{"compound": "Gd,Sc-codoped polar orthorhombic (Pca2_1) Hf0.5Zr0.5O2 with Gd on 3.12% and Sc on 3.12% of the cation sites and compensating vacancies on 1.56% of the O sites", "system": "relaxed lattice parameters and positions (zero stress), one Hf15Zr15GdScO63 SQS, no configurational averaging", "method": "r²SCAN", "remark": "not checked against measurements", "Hill bulk modulus, B_H [GPa]": 209, "G_VRH [GPa]": 104}
{"compound": "organosilica glass (SiCOH) with Si:CH3 = 3:1 (model composition Si30C10O55H30)", "system": "one H2 molecule, site of lowest insertion energy in one supercell, nearest atom of the unperturbed glass 2.97 Å from its center, tightest contact H–O 2.78 Å", "method": "rev-vdW-DF2 on r2SCAN+rVV10 geometries", "remark": "not checked against measurements; the glass is a bond-switching model", "incorporation energy relative to the isolated gas species (negative if bound) [eV]": -0.12}
{"compound": "methylated amorphous SiO2 (a model of SiOCH), with 2.8 Si-CH3 and 1.4 OH per nm²", "system": "reaction C-H* + RuO4 → C-(RuO4·H)* at a full inhibitor layer of 1,3-dimethylimidazol-2-ylidene (bound by IMe + H* → C5H9N2*; 0.7 per nm²), 1.45 nm² cell", "method": "HSE06-D3(BJ)//r2SCAN+rVV10", "remark": "not checked against measurements; an unconfirmed saddle; one patch of a glass that a learned potential made; the slab may have a lower form", "E_TS relative to the separated reactants [eV]": 0.63, "reaction barrier from the adsorbed state [eV]": 1.11, "increase in TS energy caused by the inhibitor, relative to the uninhibited surface, each at its best site [eV]": 0.03}
{"compound": "a-SiC:H (42 at.% H, Si40C44H60)", "system": "reaction Si-H + H2 → Si-H + H2 of one molecule with one Si-H bond, at one 1.48 Å bond picked as typical, with the attacked Si bonded to H at 1.48, C at 1.85, C at 1.87 and C at 1.89 Å, and the leaving H to 1 Si, before the molecule comes", "method": "r2SCAN+rVV10", "remark": "the glass is a bond-switching model", "attacked-Si Bader charge [e]": 2.75, "Bader charge on the leaving H atom [e]": -0.66}
{"compound": "fluorinated bixbyite In2O3(111) slab with 3.4 bridge-site F atoms per nm² of surface", "system": "surface In atom (bonded to 5 O; 1.2 Å below the surface's top heavy atom; one of 3 alike)", "method": "r2SCAN on r2SCAN+rVV10 geometries", "ground-state QTAIM charge of In [e]": 1.89, "final-state partial charge on In from Bader analysis, including the charge of the core hole [e]": 2.30}
{"compound": "reaction 3 Cu(P(CH3)3)Cp(g) + 4 Al(C2H5)3(g) → Cu3Al(s) + 3 AlCp(g) + 3 P(CH3)3(g) + 12 C2H4(g) + 6 H2(g)", "method": "r2SCAN+rVV10//rev-vdW-DF2", "remark": "this method missed its lab check, putting depositions too far uphill", "electronic energy of reaction [eV]": 13.06, "Gibbs free energy of reaction at 200 °C and 1 bar partial pressure of each gas [eV]": 0.80, "Gibbs free energy of reaction at 300 °C and 1 bar partial pressure of each gas [eV]": -1.35, "Gibbs free energy of reaction at 400 °C and 1 bar partial pressure of each gas [eV]": -3.48}
{"compound": "shorted capacitor of monoclinic (P21/c) HfO2 (001) between Ti-ended TiN(111) electrodes", "system": "8 cation planes thick, clamped to the polar phase's lattice, twofold axis a along the polar phase's long axis, rock-salt TiN strained to fit the film, abrupt single-domain model", "method": "LDA on r2SCAN+rVV10 geometries", "remark": "not checked against measurements", "magnitude of E_⊥ in the film [MV/cm]": 0.1}
{"compound": "F-terminated m-ZrO2(-111) (18.0 F nm⁻²)", "system": "ligand transfer F* + SiCl2(CH3)2 → Cl* + SiFCl(CH3)2, which hands Cl to a top Zr atom (originally bonded to 5 F and 3 O), 1.33 nm² slab cell", "method": "RPBE//r2SCAN+rVV10", "remark": "r2SCAN+rVV10 missed its lab check on barriers; the starting site has a lower form; the surface is metastable, as it has a lower form", "energy barrier from the adsorbed state [eV]": 1.41, "transition state energy with respect to the separated reactants [eV]": 1.71, "backward barrier from the adsorbed product state [eV]": 0.71}
{"compound": "SrTiO3 (perovskite)", "system": "epitaxial (001) film at -1% misfit strain, I4cm symmetry, a_pc ≤ b_pc, single-domain state at 0 K, strain held fixed", "method": "LDA", "remark": "the same calculation in r2SCAN+rVV10 missed its lab check; a very soft mode makes the permittivity uncertain normal to the film; functionals disagree over twofold along one direction; functionals disagree on how polar it is; the cell is polar, so this may be a frozen ferroelectric's response; omits the quantum motion that keeps real SrTiO3 non-polar", "average total (electronic + ionic) dielectric constant": 371, "out-of-plane ε(0)": 710, "static dielectric tensor component ε_aa": 200, "b-axis static k value": 206, "c-axis static dielectric constant": 710}
{"compound": "alpha-SnO", "system": "molybdenum in an interstitial position (Mo_i), chemical potentials referenced to the elemental phases", "method": "rev-vdW-DF2 with HSE06 band edges", "remark": "an unsure finite-size correction; a lower state may be missing; not checked against measurements", "defect formation energy with E_F halfway between the VBM and CBM [eV]": 4.20, "q minimizing the formation energy E_f(q) at E_F = E_g/2 above the VBM [e]": 0.00}
{"compound": "anatase TiO2", "space_group": "I41/amd", "system": "vacancy of Ti, in its lowest form at each charge", "method": "r²SCAN", "remark": "not checked against measurements", "trace of the relaxation volume tensor for q = -4, E_F at the VBM [Å³]": 2.4, "Ω_rel for q = -4 with E_F at the conduction-band minimum [Å³]": 4.6, "strain derivative of the defect formation energy, dE_f/dε, for biaxial tension in the (001) plane, q = -4, E_F at the VBM [meV/%]": -377, "formation energy change per unit tensile strain under [100] uniaxial stress, q = -4, E_F at the valence band maximum [meV/%]": -153}
{"compound": "zinc-blende AlAs", "space_group": "F-43m", "system": "interstitial Mg", "method": "HSE06", "nearest-neighbour distance d_NN of Mg (neighbour: As), charge +2 [Å]": 2.52}
{"compound": "addition reaction Ir(acac)(g) + H2O(g) → IrH(acac)(OH)(g)", "system": "acac: acetylacetonate", "method": "ωB97X-D3(BJ)", "entropy of reaction at 298 K and 1 bar [J/(mol K)]": -142.1, "change in zero-point energy on reaction [kJ mol⁻¹]": 1.7}
{"compound": "InAl7N8", "space_group": "Cm", "system": "Be on Al's site, an ordered alloy, on the 4b site with 4 N neighbours at a mean 1.89 Å", "method": "HSE06", "remark": "not checked against measurements", "photoluminescence linewidth at 300 K for recombination of a conduction-band electron with the defect in charge state 0 [eV]": 0.69}
{"compound": "amorphous oxide of Ga and Zn in the atomic ratio 5:1", "system": "Ga atom (neighbours O at 1.78, 1.84 and 1.85 Å; H at 1.61 Å; nearest metal Ga at 2.80 Å; 1.61 Å from the defect) at an O vacancy holding two H (charge 0; as two H on metals; the missing O was bonded to 3 Ga; nearest metals Ga at 1.6 Å, Ga at 2.0 Å, Ga at 2.1 Å, Ga at 3.5 Å and Ga at 3.5 Å)", "method": "HSE06 ΔSCF on r2SCAN geometries", "remark": "not checked against measurements; a learned potential made the glass", "ΔBE(Ga 2p) relative to the Ga mean in the defect-free film [eV]": 0.15}
{"compound": "SiGe (F-43m) with Ga on 1.56% of the Ge sites (3.7×10²⁰ cm⁻³)", "system": "ordered alloy, periodic array of neutral dopants, at the undoped r2SCAN lattice, no spin-orbit coupling", "method": "LAK on r2SCAN geometries", "remark": "the same calculation in HSE06 missed its lab check", "calculated Δ(E_C − E_V) of the pristine host with the same density p of jellium-compensated holes [eV]": 0.007, "hole optical mass in the jellium-doped pure host at equal carrier density [m_0]": 0.314, "unscreened ħω_p (undoped host, same hole concentration in jellium) [eV]": 1.27}
{"compound": "fully strained Ge0.875Sn0.125(001)-(2×1) on the Ge lattice, H-covered, in-plane strain −1.9%", "system": "reaction H* + H* → H2(g) (recombinative desorption) at neighbouring atoms of two dimers in one row (Ge-H and Ge-H), in-plane supercell area 2.56 nm²", "method": "transition-state theory on rev-vdW-DF2//r2SCAN+rVV10", "remark": "r2SCAN+rVV10 missed its lab check on barriers; one random arrangement of the alloy", "base-10 logarithm of the barrier-crossing rate constant in s⁻¹ at 300 °C": 3.9, "base-10 logarithm of the barrier-crossing rate constant in s⁻¹ at 400 °C": 5.3, "base-10 logarithm of the barrier-crossing rate constant in s⁻¹ at 500 °C": 6.4}
{"compound": "c-C5H5(a) → c-[CCHCHCHCH](a) + H(a) on NbSi2(10-12) (Si-terminated)", "method": "rev-vdW-DF2", "remark": "not checked against measurements; the surface itself rearranges", "reaction energy with each species adsorbed separately [eV]": -0.51}
{"compound": "the gas-phase reaction [SiMe2]2 → 2 SiMe2", "method": "a collision-limit estimate on CCSD(T)//PBE0-D3(BJ)", "remark": "not checked against measurements", "maximum possible log10 k∞ at 200 °C, k∞ in s⁻¹": -4.8, "maximum possible log10 k∞ at 300 °C, k∞ in s⁻¹": -0.6, "maximum possible log10 k∞ at 400 °C, k∞ in s⁻¹": 2.3}
{"compound": "the gas-phase dissociative electron attachment e⁻ + SiH2(SiMe3) → SiH(SiMe3)⁻ + H", "method": "PBE0-D3(BJ)//ωB97X-D3(BJ)", "remark": "not checked against measurements", "thermodynamic threshold energy at 0 K [eV]": 1.63}
{"compound": "Ti(N(CH3)2)2Cp adsorbed on Al-terminated γ-TiAl(110)", "method": "rev-vdW-DF2", "remark": "this method missed its lab check", "formation energy w.r.t. Ti(s) + CH4(g) + NH3(g) + H2(g) [eV]": 5.79}
{"compound": "intermetallic Ni2Al3", "space_group": "P-3m1", "system": "aluminum-site vacancy (VAl), Wyckoff multiplicity 1, site symmetry -3m.", "method": "RPBE + dilute-defect thermodynamics", "remark": "the same calculation in r2SCAN missed its lab check on diffusion in compounds", "apparent defect formation energy at 300 °C, stoichiometric composition [eV]": 2.59, "apparent defect formation energy at 300 °C, 0.2 at.% excess Al [eV]": 2.79, "apparent defect formation energy at 300 °C, 0.2 at.% excess Ni [eV]": 2.24}
{"compound": "magnesium oxide MgO", "space_group": "Fm-3m", "system": "platinum atom occupying a magnesium lattice site (PtMg)", "method": "r²SCAN", "remark": "the spin is unsure", "Pt site-projected magnetic moment inside the PAW augmentation sphere, defect charge 0 [Bohr magnetons]": 1.32, "Pt site-projected magnetic moment inside the PAW augmentation sphere, defect charge -1 [Bohr magnetons]": 0.74}
{"compound": "Cd substitutional at the Sn site of freestanding single-layer 1T-SnS2", "method": "rev-vdW-DF2", "remark": "not checked against measurements", "formation energy when neutral (from hcp Cd and α-Sn) [eV]": 1.77}
{"compound": "titanium silicide TiSi2", "space_group": "Fddd", "system": "substitutional Co on the Ti site at a stacking fault on the (001) plane, shift vector 1/4[110], axes chosen so that b is shortest, a intermediate and c longest", "method": "RPBE on r2SCAN geometries", "remark": "not checked against measurements", "segregation energy at the site closest to the fault plane (negative = bound) [eV]": -0.102, "minimum segregation energy among sites near the fault, negative if attractive [eV]": -0.136}
{"compound": "a-In-Ga-Zn-O (In:Ga:Zn = 1:3:6) containing an O_i defect", "system": "site relaxing to a peroxide at q = 0, d(O–Ga) = 1.92 Å and d(O–Zn) = 2.23 Å on the first O, d(O–Ga) = 1.92, 1.94 Å on the second", "method": "r²SCAN", "remark": "a learned potential made the glass; not checked against measurements, and a related check on crystals missed; a single hole may be bound too weakly; one site in one model; a lower form of another sort isn't counted", "correlation energy U [eV]": -0.79}
{"compound": "CH2CNHCH2(ads) on Co(0001)", "method": "rev-vdW-DF2", "remark": "this method missed its lab check", "ΔE_f (vs. CH4(g), NH3(g), H2(g)) [eV]": 3.17}
{"compound": "*CH3CH → *CH3C + *H on the N/Ti-terminated TiN(100) facet", "method": "harmonic transition-state theory on rev-vdW-DF2", "remark": "this method missed its lab check on barriers", "log10 of the forward rate constant in s⁻¹ at 200 °C": 3.9, "log10 of the forward rate constant in s⁻¹ at 300 °C": 5.5, "log10 of the forward rate constant in s⁻¹ at 400 °C": 6.7, "log10 of the site-normalized backward rate constant in s⁻¹ at unit coverages, 300 °C": 10.8}
{"compound": "T-phase (P42/nmc) HfO2 (110) film with 6 layers of metal ions and vacuum on both sides", "system": "Miller indices referred to a 3.6 × 3.6 × 5.2 Å cell, clean surface, symmetry-constrained", "method": "r2SCAN+rVV10", "remark": "not checked against measurements; keeps its phase only while its symmetry is held", "average bond length of 2-fold coordinated surface O [Å]": 2.03, "average Bader charge of 2-fold coordinated surface O [e]": -1.27, "average bond length of 4-fold coordinated surface O [Å]": 2.24, "average Bader charge of 4-fold coordinated surface O [e]": -1.34}
{"compound": "In/Nb co-substituted Pca2₁ HfO2 (In on 6.25% of cation sites, Nb on 6.25% of cation sites)", "system": "stress-free, one Hf28In2Nb2O64 SQS, monodomain, 1 = long axis, 3 = polarization direction with fluorite as the nonpolar reference", "method": "r²SCAN", "remark": "not checked against measurements", "C11 [GPa]": 354, "C22 [GPa]": 404, "C33 [GPa]": 397, "C23 [GPa]": 131, "C13 [GPa]": 100, "C12 [GPa]": 136}
{"compound": "e + AsH(C2H3) → AsH⁻ + C2H3 (dissociative attachment, gas phase)", "method": "r2SCAN-D4//ωB97X-D3(BJ)", "remark": "not checked against measurements", "thermodynamic threshold energy at 0 K [eV]": 1.88}
{"compound": "H atom loss from the rearranged gas-phase RuH2F2⁺ ion to give RuHF2⁺", "method": "ωB97M-V//ωB97X-D3(BJ)", "remark": "not checked against measurements", "ΔE_diss(0 K) [eV]": 3.94}